Calculated properties

1. lithium metaarsenate [Pnna, No. 52]: r2SCANh formation energy -1.68 eV per atom
2. CoVO3 [P-1]: r2SCAN meta-GGA formation energy -2.05 eV per atom
3. NiPO2F3 [Cc, No. 9]: r2SCAN+U+rVV10 formation energy -2.30 eV per atom
4. A15 Ti3Ir: DFT (PBEsol) formation energy -0.58 eV per atom